| compound | space group | case | method | remark | top optical phonon [cm-1] |
|---|---|---|---|---|---|
| Ca-Au-Pd compound Ca2AuPd | P4/mmm, tetragonal | - | HSE06 hybrid DFT | without LO-TO splitting | 198 |
| Heusler MnIr2Al | Fm-3m | - | PET-OMat-S (machine-learned potential) | without LO-TO splitting | 311 |
| Ir-Cu-Zn-Al compound IrCuZnAl | I-4m2, tetragonal | - | HSE06 hybrid DFT | without LO-TO splitting | 296 |
| AgZnScSe3 (silver zinc scandium selenide) | Cm, monoclinic | in the AgZnGaSe3 lattice | HSE06 hybrid DFT | without LO-TO splitting | 322 |